formula & symmetry & system & theory & remark & result & measured \\
\hline
h-Fe₃O₄ & Cmcm & at 15 GPa & DFT-r2SCAN & not the ground state & a-axis lattice constant 2.819 angstrom; length of lattice vector b 9.503 angstrom; cell parameter along the c axis 9.610 angstrom; mass per unit volume 5.974 g cm⁻³; average nearest-neighbour interatomic distance 1.989 angstrom; shortest bond length from Fe to its first coordination sphere 1.943 angstrom & Fe3O4 (magnetite, Fd-3m) at ambient pressure: density = 5.17 g/cm³ \\
ZnTiSc₂N & P4/mmm & - & DFT-PBEsol & - & density of states within about 0.2 eV of the Fermi energy 0.486 states/eV per atom & - \\
LiIrSn2O6 & R3 & on the lattice of LiIrPb2O6 & AM05 & - & density of states within about 0.2 eV of the Fermi energy 0.467 states/eV per atom & - \\
Ga₂ZnGeO₆ & R3 & - & DFT-HSE06 & - & calculated minimum direct energy gap 4.450 eV & - \\
Al₂Co₄WTa & P4/mmm & - & DFT-HSE06 & - & total magnetic moment per atom 0.62 μB/atom & - \\
MoNbTi₂Se₈ & Cm & - & DFT-r2SCAN & - & density of states within about 0.4 eV of the Fermi energy 0.455 states/eV per atom; degree of spin polarisation around E_F 17.83 %; largest local magnetic moment (spin contribution) 0.456 μB & - \\
MgHgZn2TeSe3 & P1 & - & HSE12s & doubtful: it includes the strain energy of another functional's geometry & relative energy taking the Cm atomic ordering with 67% unlike-species pairs as zero -4.688 meV/atom & - \\
InSrBa₂O & P4/mmm & - & DFT-PBEsol & - & formation energy per atom -1.30 eV atom⁻¹ & - \\